Simulation summary

Q: What does r²SCAN+rVV10 give for Sc3US4 (R-3m) (remark: the magnetic order is undecided)?
A: The maximum local moment m_max is 2.24 Bohr magnetons, the μ0M is 0.21 T, the absolute value of the spin polarization at EF is 24 % and the min(E_non-FM) − EFM is 3 meV per magnetic atom.

Task: estimate the PBE result for Cs4SrV2O8 (C2).
Answer: formation energy -2.35 eV/atom

Task: estimate the r²SCANh result for PbGe2O6 (P-31m).
Answer: net magnetic moment μ 0.00 Bohr magnetons per atom

Task: estimate the r2SCAN result for TlBa2O3F (P4/nmm).
Answer: crystallographic density Dx 7.04 g/cm3, decomposition energy (negative if stable) 17 meV/atom and crystal binding energy relative to isolated atoms 4.63 eV/atom